| Compound | Symmetry | Method | K_0 [GPa] |
|---|---|---|---|
| La2PtTe | R-3m | GGA-PBEsol | 65 |